First-principles data

## MnTiPb2O6 (P4/mmm), -2% biaxial strain in the (001) plane
DFT-PBE results
net spin moment: 0.30 μ_B/atom